Calculated properties

Crystal & Symmetry & System & Method & Remark & Result \\
\hline
Sn3ZnO4 & Pmm2 & two-dimensional (2D) nanosheet, 2 ML & DFT (LDA) & doubtful & ionization potential 4.3 eV \\
Ag2CuIn & I-4m2 & (100)-oriented surface, 4.0 Å thick layer & PBE+D3(BJ) & doubtful & N(E) within ~0.2 eV of EF 0.330 states/eV per atom \\
ordered Zn2Sn0.5Si0.5O4 & I-4 & lithium dopant on a zinc site, 1 of 8 replaced & DFT-PBEsol & - & cell parameter a 7.129 angstrom; c lattice constant 6.746 angstrom; average of the 4 shortest interatomic distances from the doping site 1.960 angstrom; change in cell volume per atom -0.525 % \\
MoSeS & P-3m1 & As substituting for S (site 2 of 2), 1 in 12 & vdW-DF-cx & - & theoretical energy of the lowest unoccupied state relative to the highest occupied state 0.000 eV \\
GeSiO4 & P21 & (100) surface, 4.3 Å film & LAK & - & CBM depth below vacuum 3.9 eV \\
WMoSi4 & C2/m & (100) surface, 11.8 Å film & DFT-PBE & - & theoretical VBM–CBM gap 0.0 eV \\
ordered MoSe0.5S1.5 & Cm & two-dimensional (2D) nanosheet, 2 ML & r²SCAN+rVV10 & doubtful & CBM depth below vacuum 4.0 eV \\
half-Heusler MgCuSn & - & (110)-oriented surface, 6.6 Å thick layer & DFT (LDA) & doubtful & N(E) within ~0.2 eV of EF 0.394 states/eV per atom \\